Computed values

[DFT-HSE06] ordered Sn0.375Si0.625 (Pm, monoclinic), Er dopant on a Sn site (site 1 of 3), 1 out of 12: calculated widest gap near the Fermi level = 0.265 eV, calculated gap between filled and empty levels = 0.000 eV
[DD-RSH-CAM] ZnPtC4N4 (P42/mcm, no. 132): calculated widest gap near the Fermi level = 7.849 eV, calculated gap between filled and empty levels = 7.849 eV